First-principles data

| Formula | Symmetry | System | Functional | SC transition temperature (r2SCAN, hole-doped, 0.1 h⁺/atom) [K] | Superconducting Tc from an anisotropic r2SCAN calculation at a hole concentration of 0.1 per atom [K] | r2SCAN λep at a hole doping of 0.1 h⁺/atom | Logarithmic average phonon frequency ω_log at 0.1 holes per atom in r2SCAN [meV] |
|---|---|---|---|---|---|---|---|
| Sm3LiSiSe4S3 | P63, #173 | carriers: holes, per-atom: 0.1 | r2SCAN meta-GGA | 1.2 | 1.3 | 0.46 | 14.1 |